Computed values

We ran HSE on a Bi-vacancy complex (BiSi–VSi) in Si (ground-state configuration in each charge state) (remark: the spin is unsure) and found that its change in defect formation energy at -1.5% volumetric strain under hydrostatic deformation, charge state -1, Fermi level at the VBM is -28 meV, its change in defect formation energy at +1.5% volumetric strain under hydrostatic deformation, charge state -1, Fermi level at the VBM is 9 meV, its strain-induced change in formation energy of the defect in charge state -1 with the Fermi level at the valence band maximum, most favourable orientation, (001) biaxial strain of -2% is -293 meV, its strain-induced change in formation energy of the defect in charge state -1 with the Fermi level at the valence band maximum, most favourable orientation, (001) biaxial strain of +2% is -235 meV, its change in defect formation energy at -1% strain under uniaxial stress along [110] for charge state -1, most favorable orientation, Fermi level at the VBM is -100 meV and its change in defect formation energy at +1% strain under uniaxial stress along [110] for charge state -1, most favorable orientation, Fermi level at the VBM is -49 meV.